compound & symmetry & system & method & result \\
\hline
Be4AlO4N & P1, No. 1 & - & r2SCAN & bulk modulus 206 GPa \\
CuZr2MoN4 & P1, No. 1 & - & r2SCAN & formation energy -1.1 eV per atom \\
CeSiC2 & I-42d, No. 122 & (100) slab & r2SCAN & surface energy 1.4 J/m² \\
LaMn2SiC & Cmcm & - & r2SCAN & largest atomic moment 2.59 μB; magnetisation 0.00 T; size of the spin polarisation at Fermi level 0.00 %; lead of parallel spins over the best other order -110.7 meV per magnetic atom \\